Simulation summary

reaction Ru(dmpd)* + H* → Ru* + Hdmpd* on Ru(10-11), Hdmpd: 2,4-dimethyl-1,3-pentadiene, dmpd: 2,4-dimethylpentadienyl by r²SCAN+rVV10//rev-vdW-DF2 (remark: this method puts whole depositions too far uphill) -> energy of reaction with all species adsorbed separately 0.68 eV
reaction CO* → C* + O* on Mo/Si-terminated tetragonal MoSi2(110) by rev-vdW-DF2 (remark: not checked against measurements) -> energy of reaction with all species adsorbed separately -0.33 eV
the reaction CHOH* → HCO* + H* on Sc/Si-terminated ScSi(010) (axes c < a < b) by rev-vdW-DF2 (remark: not checked against measurements; the program warned about an electronic state) -> energy of reaction with all species adsorbed separately -1.37 eV
SiCl$_{2}$F* ⟶ SiCl$_{2}$* + F* at the Si-terminated (011) facet of IrSi (lattice constants b < a < c) by rev-vdW-DF2 (remark: not checked against measurements) -> energy of reaction with all species adsorbed separately -0.51 eV
a-SiO$_{2}$ with 4.1 Si-CH$_{3}$ groups/nm², etch step (*O)3Si(CH3) + HCl(g) → (*O)2SiCl(CH3) + *OH (HCl breaking the Si-O back bond), Si site with initial Si-O bond lengths of 1.62, 1.64 and 1.67 Å and Si-C of 1.85 Å, cleavage of the 1.62 Å bond, 1.45 nm² surface cell by RPBE//r²SCAN+rVV10 (remark: not checked against measurements; may include the release of crowding strain; one patch of a glass that a learned potential made; one site of one small amorphous model) -> product energy relative to the separated reactants 0.73 eV
reaction Rh(cyclo[CH2CH2CHCHCH2CHCHCH])(Cp)* → Rh(Cp)* + cyclo[CH2CH2CHCHCH2CHCHCH]* on Rh(111) by optB88-vdW//rev-vdW-DF2 (remark: this method puts whole depositions too far uphill; a bond is so stretched that an adsorbate may be little more than its pieces) -> energy of reaction with all species adsorbed separately -0.29 eV
reaction SiHCH$_{3}$* → CH$_{3}$* + SiH* on Ni-terminated δ-Ni$_{2}$Si(100) (axes b < a < c) by optB88-vdW//rev-vdW-DF2 (remark: not checked against measurements) -> energy of reaction with all species adsorbed separately 0.47 eV
amorphous Al2O3 with 7.2 OH per nm², reaction O-H* + PH2(tBu) → O-PH2* + isobutane (PH2(tBu) = (tert-butyl)phosphine), 1.11 nm² cell by optB88-vdW//r²SCAN+rVV10 (remark: not checked against measurements; one patch of a glass that a learned potential made; other bonds change too; the slab has a lower form) -> ΔE, separated reactants → adsorbed products -1.12 eV, ΔE$_{r}$ for non-interacting reactants going to non-interacting products -0.60 eV, product desorption energy 0.52 eV
bare copper(111), reaction HfCl4 → HfCl3* + Cl* at a full inhibitor layer of 1,2,4-triazole (bound by triazole → C2H2N3* + ½ H2; 5.4 per nm²), surface cell area 1.48 nm² by rev-vdW-DF2//r²SCAN+rVV10 (remark: not checked against measurements; the inhibitors move aside, over an unknown barrier) -> ΔE, separated reactants → adsorbed products -1.65 eV
F-doped silicon oxide (SiOF) with 7 at.% F (amorphous Si$_{36}$F$_{8}$O$_{68}$ model), reaction Si-F + NH3 → Si-NH2 + HF of one molecule with one Si-F bond, one representative site, reacting bond 1.58 Å, attacked Si coordinated by F (1.58 Å) and 3 O (1.61, 1.61, 1.61 Å), leaving F by 1 Si by r²SCAN on r²SCAN+rVV10 geometries (remark: the same calculation in r2SCAN+rVV10 missed its lab check on reaction energies; the glass is a bond-switching model) -> E(reacted glass) + E(gas-phase by-product) − E(pristine glass) − E(gas-phase reactant) 0.85 eV
OH-terminated wurtzite ZnO(0001) with a bridging hydroxyl density of 5.6 nm⁻², reaction OH* + aniline → NHPh* + H2O, surface cell area 1.08 nm² by ωB97M-V//r²SCAN+rVV10 (remark: not checked against measurements; the polar slab has an unscreened field) -> ΔE, separated reactants → adsorbed products -1.24 eV, ΔE$_{r}$ for non-interacting reactants going to non-interacting products -0.29 eV, product desorption energy 0.94 eV
TaH_ads → Ta_ads + H_ads on TaSi$_{2}$(10-12), Si-terminated by optB88-vdW//rev-vdW-DF2 (remark: this method puts whole depositions too far uphill; the surface itself rearranges) -> energy of reaction with all species adsorbed separately 0.30 eV